DFT results

r2SCAN+rVV10 predicts that 2-atom Fe cluster on the Ir(111) surface (lowest-energy structure found, unreacted with the surface) (remark: this method missed its lab check) has a cluster binding energy per atom vs. separated adatoms on the surface (positive = bound) of 0.01 eV, a dissociation energy for loss of one atom as an isolated adatom of 0.01 eV, an energy per atom relative to the bulk metal of 0.37 eV and an E<sub>b</sub>/n relative to isolated gas-phase atoms (positive = bound) of 4.52 eV.